{"compound": "YScV2O8", "space_group": "I-4m2, tetragonal", "method": "DFT-r2SCAN", "remark": "signs depend on the cell's orientation", "electronic EO coefficient r13^el [pm/V]": 0.47, "electronic EO coefficient r51^el [pm/V]": 0.39}
{"compound": "CuBe2GaTe4", "space_group": "I-42m, tetragonal", "method": "r²SCAN and r²SCAN+rVV10", "remark": "signs depend on the cell's orientation", "electronic EO coefficient r63^el [pm/V]": -2.00, "electronic EO coefficient r41^el [pm/V]": -2.00}
{"compound": "SrBe3O4", "space_group": "P-62c", "method": "DFT-r2SCAN", "remark": "signs depend on the cell's orientation", "electronic EO coefficient r11^el [pm/V]": -0.36}
{"compound": "Zn2SiO4", "space_group": "I-42m", "method": "DFT-r2SCAN", "remark": "signs depend on the cell's orientation", "electronic EO coefficient r41^el [pm/V]": 0.04, "electronic EO coefficient r63^el [pm/V]": 0.04}
{"compound": "Ca2WO5", "space_group": "C2, monoclinic", "method": "DFT-r2SCAN", "remark": "signs depend on the cell's orientation", "electronic EO coefficient r22^el [pm/V]": -0.81, "electronic EO coefficient r61^el [pm/V]": 0.51, "electronic EO coefficient r32^el [pm/V]": 0.48, "electronic EO coefficient r43^el [pm/V]": 0.51, "electronic EO coefficient r12^el [pm/V]": 0.47, "electronic EO coefficient r52^el [pm/V]": -0.05}
{"compound": "RbVO2(SO4)", "space_group": "P212121", "method": "DFT-r2SCAN", "remark": "signs depend on the cell's orientation", "electronic EO coefficient r63^el [pm/V]": 0.24, "electronic EO coefficient r41^el [pm/V]": 0.28, "electronic EO coefficient r52^el [pm/V]": 0.23}
{"compound": "AgMg2AlSe4", "space_group": "I-42m, tetragonal", "method": "r²SCAN and r²SCAN+rVV10", "remark": "signs depend on the cell's orientation", "electronic EO coefficient r63^el [pm/V]": 0.75, "electronic EO coefficient r41^el [pm/V]": 0.79}
{"compound": "delta-Al(OH)3", "method": "DFT-r2SCAN", "remark": "signs depend on the cell's orientation", "electronic EO coefficient r41^el [pm/V]": 0.09, "electronic EO coefficient r63^el [pm/V]": 0.09, "electronic EO coefficient r52^el [pm/V]": 0.09}
{"compound": "HgCd2S3", "space_group": "Cc, monoclinic", "method": "r²SCAN and r²SCAN+rVV10", "remark": "signs depend on the cell's orientation", "electronic EO coefficient r33^el [pm/V]": 3.80, "electronic EO coefficient r21^el [pm/V]": 2.68, "electronic EO coefficient r62^el [pm/V]": 2.67, "electronic EO coefficient r11^el [pm/V]": -2.64, "electronic EO coefficient r23^el [pm/V]": -1.92, "electronic EO coefficient r51^el [pm/V]": -1.85}
{"compound": "Zr2RuPdSb2", "space_group": "I-42d, tetragonal", "method": "DFT-r2SCAN", "remark": "signs depend on the cell's orientation", "electronic EO coefficient r63^el [pm/V]": -0.55, "electronic EO coefficient r41^el [pm/V]": -0.55}
{"compound": "CaCu2F8", "space_group": "I422, tetragonal", "method": "DFT-r2SCAN", "remark": "signs depend on the cell's orientation", "electronic EO coefficient r41^el [pm/V]": 0.00}
{"compound": "Sr3Ga3SbSi2O14", "space_group": "P321, trigonal", "method": "DFT-r2SCAN", "remark": "signs depend on the cell's orientation", "electronic EO coefficient r41^el [pm/V]": 0.00, "electronic EO coefficient r11^el [pm/V]": 0.36}